Computed values

monoclinic LiMgCdGaO₄ [#7], H interstitial / the study of a defect in DD-RSH-CAM (with r²SCAN's lattice and size correction) / defect acceptor level above the VBM (DD-RSH-CAM) 5.29 eV / depth of the deepest CTL from the closest band edge (DD-RSH-CAM functional) 0.31 eV / DD-RSH-CAM donor level of H_i below the conduction band minimum 0.31 eV / H⁺ interstitial formation energy for E_F at the top of the valence band (DD-RSH-CAM, chemical potential set by H₂ gas) -3.46 eV
tetragonal Ba₃TiO₅ [#130] / r2SCAN meta-GGA / E_form -3.18 eV/atom
rhombohedral AlSbSi₂As₈Te₆ [#146] / r²SCAN+rVV10 / E_form -0.11 eV/atom
Hf15SnGe16 [Cm] / r2SCAN meta-GGA / B_0 128 GPa
monoclinic LaVO₄, (011) face / r2SCAN meta-GGA / specific surface energy 0.53 J m⁻²
orthorhombic Cr2Mo3O12 [Pbcn] / r²SCAN+U / largest atomic magnetic moment 2.36 Bohr magnetons / net magnetization 0.00 T / energy advantage of parallel spin alignment over the best alternative arrangement -9 meV per magnetic atom
trigonal Ti₉C₄O₂ [#165] / r2SCAN meta-GGA / volume per atom 11.6 A^3/atom
tetragonal LuZnGaO₄ [#91], (100) face / r2SCAN meta-GGA / specific surface energy 1.29 J m⁻²
monoclinic BaSb₃ [#12] / r²SCAN+rVV10 / mass density 5.97 g/cm3 / energy relative to competing phases -18 meV/atom / E_coh 3.33 eV/atom / electronic density of states at the Fermi level N(E_F) 0.12 per eV per atom
tetragonal NaCuSe [#129] / r2SCAN meta-GGA / mass density 4.90 g/cm3 / energy relative to competing phases 41 meV/atom / E_coh 3.22 eV/atom
CaIr [P63/mmc], neutral Ca vacancy, Ca-rich / r2SCAN meta-GGA / defect formation energy 3.94 eV
tetragonal MgHg₂ZnSe₄ [#82] / r2SCAN meta-GGA / high-frequency dielectric constant ε_∞ (r2SCAN) 7.51
tetragonal TiV₄RuAg₂ [#129] / DFT (PBEsol) / mass density 8.25 g/cm3 / energy relative to competing phases 51 meV/atom / electronic density of states at the Fermi level N(E_F) 0.91 per eV per atom
orthorhombic BiHf₇Zr₈O₃₂ [#35] / r2SCAN meta-GGA / volume per atom 11.4 A^3/atom
orthorhombic HgZn₂Si₃As₆ [#43] / r2SCAN meta-GGA / volume per atom 22.3 A^3/atom
tetragonal Li₃Al₃Sb₂Te₂Br₂ [#115] / r²SCAN+rVV10 / total magnetic moment per atom 0.00 μB/atom